Simulation summary

| Crystal | Symmetry | Case | Theory | Result | measured |
|---|---|---|---|---|---|
| orthorhombic Ta2O5 (tantalum pentoxide) | Cmmm | point defect Sc_Ta, 1 in 12 | DFT-r2SCAN | calculated largest E_g near the Fermi energy 2.519 eV; calculated E_LUMO − E_HOMO 0.000 eV | undoped Ta2O5 (phase not stated): band gap 4.2 eV (300 K) |
| BaZrSiO5 | C2/c | - | HISS | calculated largest E_g near the Fermi energy 6.586 eV; calculated E_LUMO − E_HOMO 6.586 eV | - |
| thortveitite-type indium disilicate | - | - | evGW0@r²SCAN | calculated largest E_g near the Fermi energy 5.453 eV; calculated E_LUMO − E_HOMO 5.453 eV | - |
| scheelite-type lutetium phosphate | - | neutral point defect V_Lu, 24-atom cell | DD-RSH-CAM | calculated largest E_g near the Fermi energy 6.229 eV; calculated E_LUMO − E_HOMO 2.625 eV; M_tot per cell 3 μ_B; largest on-site spin moment 0.616 μ_B | undoped LuPO4 (I41/amd): band gap 8.27 eV (approximate) |